First-principles data

Na$_2$LiBiO$_4$ (No. 10) by DFT (PBEsol) => Fröhlich coupling α of the electrons 1.78, binding of the electrons' large polaron 94.5 meV, Fröhlich coupling α of the holes 6.63, electronic permittivity behind the polarons 4.06, static permittivity behind the polarons 15.5, mean energy of the longitudinal polar phonons 52 meV
Li2CdGeO4 (Pmn21) by DFT (r2SCAN) => Fröhlich coupling α of the electrons 1.47, binding of the electrons' large polaron 100.7 meV, Fröhlich coupling α of the holes 4.12, binding of the holes' large polaron 294.0 meV, electronic permittivity behind the polarons 3.29, static permittivity behind the polarons 7.2
Be$_2$BrF$_3$ (No. 46) by DFT (r2SCAN) => Fröhlich coupling α of the electrons 1.85, binding of the electrons' large polaron 160.3 meV, Fröhlich coupling α of the holes 6.40, mean energy of the longitudinal polar phonons 84 meV, electronic permittivity behind the polarons 2.03, static permittivity behind the polarons 3.4
KGeIF$_2$ (No. 11) by r2SCAN+rVV10 => Fröhlich coupling α of the electrons 4.68, binding of the electrons' large polaron 127.3 meV, Fröhlich coupling α of the holes 6.85, mean energy of the longitudinal polar phonons 25 meV, static permittivity behind the polarons 6.7
ZnB2Se4 (I-4, No. 82) by r2SCAN+rVV10 => Fröhlich coupling α of the electrons 0.29, binding of the electrons' large polaron 10.5 meV, Fröhlich coupling α of the holes 0.50, binding of the holes' large polaron 18.2 meV, mean energy of the longitudinal polar phonons 36 meV, static permittivity behind the polarons 8.9
SrGeTeO$_6$ (No. 149) by DFT (r2SCAN) => Fröhlich coupling α of the electrons 2.18, binding of the electrons' large polaron 133.7 meV, mean energy of the longitudinal polar phonons 60 meV, electronic permittivity behind the polarons 3.22, static permittivity behind the polarons 9.0
macedonite (PbTiO$_3$) by DFT (r2SCAN) => Fröhlich coupling α of the electrons 2.50, binding of the electrons' large polaron 165.7 meV, Fröhlich coupling α of the holes 1.60, binding of the holes' large polaron 106.0 meV, electronic permittivity behind the polarons 5.94, static permittivity behind the polarons 40.1
BaSc$_2$Te$_4$ (No. 62) by r2SCAN+rVV10 => Fröhlich coupling α of the electrons 0.90, binding of the electrons' large polaron 23.3 meV, Fröhlich coupling α of the holes 0.87, binding of the holes' large polaron 23.0 meV, mean energy of the longitudinal polar phonons 26 meV, static permittivity behind the polarons 18.1
NaGeClF$_2$ (No. 11) by r2SCAN+rVV10 => Fröhlich coupling α of the electrons 5.13, binding of the electrons' large polaron 190.0 meV, Fröhlich coupling α of the holes 5.33, binding of the holes' large polaron 195.4 meV, mean energy of the longitudinal polar phonons 34 meV, static permittivity behind the polarons 8.7
CaAl$_2$Te$_4$ (No. 125) by r2SCAN+rVV10 => Fröhlich coupling α of the electrons 0.76, binding of the electrons' large polaron 19.1 meV, Fröhlich coupling α of the holes 1.05, binding of the holes' large polaron 26.8 meV, mean energy of the longitudinal polar phonons 25 meV, static permittivity behind the polarons 12.4
vacancy-ordered double perovskite Rb$_2$HfBr$_6$ by r2SCAN+rVV10 => Fröhlich coupling α of the electrons 7.02, Fröhlich coupling α of the holes 6.45, static permittivity behind the polarons 7.3, mean energy of the longitudinal polar phonons 15 meV
InGaO$_3$ (No. 73) by DFT (r2SCAN) => Fröhlich coupling α of the electrons 1.11, binding of the electrons' large polaron 76.6 meV, Fröhlich coupling α of the holes 3.72, binding of the holes' large polaron 267.1 meV, mean energy of the longitudinal polar phonons 68 meV, electronic permittivity behind the polarons 4.19
BeSO$_4$ (No. 82) by DFT (r2SCAN) => Fröhlich coupling α of the electrons 1.63, binding of the electrons' large polaron 195.1 meV, mean energy of the longitudinal polar phonons 117 meV, electronic permittivity behind the polarons 2.34, static permittivity behind the polarons 4.3
ordered Mg$_{0.4}$Zn$_{0.6}$Se (No. 160) by DFT (r2SCAN) => Fröhlich coupling α of the electrons 0.52, binding of the electrons' large polaron 17.5 meV, Fröhlich coupling α of the holes 1.40, binding of the holes' large polaron 48.5 meV, mean energy of the longitudinal polar phonons 34 meV, electronic permittivity behind the polarons 5.46